formula & space group & system & functional & DOS near E_F (about ±0.4 eV) [states/eV per atom] \\
\hline
Pd3Al & I4/mcm & neutral Al vacancy, 32-atom cell & r2SCAN+SOC & 0.604 \\